tetragonal francium lead chloride Fr<sub>2</sub>PbCl<sub>4</sub> (I4/mmm) by rMS-RPBEl => calculated minimum vertical band gap 3.033 eV
tetragonal ordered FrNaTe<sub>0.75</sub>Se<sub>0.25</sub> (I4mm), +3% [110] uniaxial strain by DFT-HSE06 => calculated minimum vertical band gap 2.450 eV, strain energy 2.339 meV per atom, uniaxial normal stress (compression negative) 0.637 GPa
cubic intermetallic LiTiPdAl (F-43m) by DFT-PBEsol => calculated minimum vertical band gap 1.258 eV
monoclinic Cs<sub>2</sub>ZrCl<sub>4</sub>Br<sub>2</sub> (C2/m) by DD-RSH-CAM+SOC => calculated minimum vertical band gap 6.156 eV
Ga4Te3Se (Pm), +1.5% shear strain between [100] and [010] by HSE06+D3(BJ) => calculated minimum vertical band gap 1.042 eV, strain energy 0.651 meV per atom, shear stress σ<sub>s</sub> 0.502 GPa
AgLiMgO2 (C2/m), on the lattice of KLiMgO2 by DFT-r2SCAN => calculated minimum vertical band gap 0.526 eV
In3Al2N5 (I-4m2) by DFT-r2SCAN => calculated minimum vertical band gap 0.846 eV [lab value: Al0.40In0.60N (alloy, P63mc): optical gap 2.3 eV (film, 298 K, apparent gap, high residual carrier concentration, optical transmittance)]
monoclinic K<sub>2</sub>HSeI (P2<sub>1</sub>/m) by HISS => calculated minimum vertical band gap 4.543 eV
Ag2SnF6 (P-31m) by DFT-PBEsol => calculated minimum vertical band gap 1.197 eV
monoclinic ordered Ga<sub>0.25</sub>Al<sub>0.75</sub>P<sub>0.75</sub>Sb<sub>0.25</sub> (Cm) by r2SCANh => calculated minimum vertical band gap 1.117 eV
MgCd2ZnSe4 (R3m), on the lattice of MgCd2ZnS4 by DFT-HSE06 => calculated minimum vertical band gap 2.229 eV
rhombohedral perovskite LaGaO<sub>3</sub>, at 5 GPa by DFT-HSE06 => calculated minimum vertical band gap 5.952 eV [lab value: LaGaO3 (orthorhombic perovskite, Pnma) at ambient pressure: band gap 4.4 eV]